Calculated properties

[r2SCAN] InO (indium(II) oxide) (Pbca): Fröhlich coupling constant for electrons = 0.89, binding energy of the large electron polaron = 39.1 meV, mp* (large electron polaron) = 0.211 m_0, hole Fröhlich coupling constant α = 1.69, large hole polaron binding energy = 74.2 meV, average LO phonon energy = 44 meV
[r2SCAN] MgNa7PdSr (P4mm), (001) slab: specific surface energy = 0.22 J/m^2
[HSE06] B11Be3Na9O24 (R3): calculated lowest direct bandgap = 4.85 eV
[r2SCAN] O5PdZn4 (P4_2/mmc): compression modulus = 156 GPa
[PBE0] Be2GeO4 (I-42d): cell volume per atom = 8.6 Å³/atom
[r2SCAN] B2Ga (P6/mmm): charge-current spin polarization Pj (majority spin positive) = 0.00 %, ħω_p (minimum over directions) = 10.67 eV, maximum plasma frequency over all directions = 12.05 eV, resistivity–mean free path product = 7.0 10⁻¹⁶ Ω m², ρ × λ (best axis) = 5.7 10⁻¹⁶ Ω m², ρ0λ along the worst transport axis = 8.0 10⁻¹⁶ Ω m²
[Boltzmann equation in r2SCAN, with Ge's mass set to 28.1] wurtzite germanium carbide, temperature: 300, mass of: Ge, mass: 28.1: wave-like tunneling fraction of the lattice thermal conductivity at 300 K from the Boltzmann transport equation in r2SCAN with the mass of one element altered = 0.02 %, Γ_4ph/Γ_total of heat-carrying phonons at 300 K (r2SCAN, BTE, mass of one element changed) = 1.3 %, Λ50 at 300 K (phonon BTE, r2SCAN, mass of one element changed) = 1005.3 nm, κL along a at 300 K (BTE, r2SCAN, one element's mass modified) = 340.12 W/m-K, b-axis lattice thermal conductivity at 300 K (BTE, r2SCAN) with the atomic mass of one element changed = 340.12 W/m-K, lattice thermal conductivity along the c axis at 300 K (BTE, r2SCAN, one element's mass modified) = 304.11 W/m-K
[r2SCAN] YAl (Cmcm): shear elastic modulus = 36 GPa, tensile modulus = 90 GPa
[TASK] AgHg2InS4 (I-42m): calculated direct–fundamental bandgap difference (TASK) = 0.00 eV
[r2SCAN] Li3O8Ti5 (C2): maximum local magnetic moment = 0.34 Bohr magnetons, magnetization = 0.00 T, abs(P(EF)) = 0.00 %
[r2SCAN+rVV10] CoO6WY (Pna2_1), (100) slab, no spin: specific surface energy = 1.61 J/m^2
[r2SCAN] Co2Be9Al (P-4m2): shear elastic modulus = 154 GPa, tensile modulus = 348 GPa
[r2SCAN] AlC3Ti4 (P6_3/mmc): enthalpy of formation = -0.91 eV/atom
[rev-vdW-DF2] P3SiW (P-3m1): cell volume per atom = 17.9 Å³/atom
[linear response in r2SCAN] GaMoTc2 (Fm-3m), spin-orbit: if heavy: EPC constant λ (r2SCAN, SOC-corrected where applicable) = 0.50
[r2SCAN+rVV10] AlCsSb4 (Pnma): ρ_calc = 5.01 g/cm3, decomposition energy (negative if stable) = -32 meV/atom, cohesive energy Ec = 2.95 eV/atom
[Boltzmann equation in the hybrid HSE06, with B's mass set to 27] B2O5Si (C2), temperature: 300, mass of: B, mass: 27.0: direction-averaged lattice thermal conductivity κ_lat at 300 K from the HSE06 phonon BTE with one element's atomic mass altered = 35.79 W/m-K, phonon thermal conductivity κph in the best heat-conducting direction at 300 K from HSE06 Boltzmann transport, with the mass of one atomic species altered = 46.58 W/m-K, smallest principal value of the HSE06 BTE lattice thermal conductivity tensor at 300 K with the mass of one element artificially altered = 27.42 W/m-K, phonon thermal conductivity anisotropy (highest/lowest direction) at 300 K from the Boltzmann equation in HSE06, with mass substitution on one element = 1.70, HSE06-BTE mean phonon thermal conductivity κph at 300 K with no isotope disorder and the mass of one element substituted = 36.51 W/m-K, HSE06-BTE average phonon linewidth normalized by frequency at 300 K with mass substitution on one element = 0.56 %
[r2SCAN] Tc2GaAlSi2 (P4mm): compression modulus = 205 GPa
[r2SCAN] Ba4AlVO8 (Pc), temperature: 300: phonon thermal conductivity along the c axis at 300 K from r2SCAN Boltzmann transport calculations = 0.75 W/m-K
[PBEsol] O9Re2Sr2 (P4/nmm): shear elastic modulus = 18 GPa, tensile modulus = 47 GPa
[r2SCAN] AlBe3CuO5 (P3m1): enthalpy of formation = -2.70 eV/atom
[r2SCAN+rVV10] Hg3S2Se (P4_2/mnm): cell volume per atom = 28.0 Å³/atom
[r2SCAN] Mg2N4TiW (I-4m2): compression modulus = 254 GPa
[r2SCANh] F6LiNb3O5 (C2/c): electronic dielectric constant = 3.36, frequency of the lowest Γ-point optical mode = 35 1/cm, max. Gamma-point phonon frequency (incl. LO/TO splitting) = 944 1/cm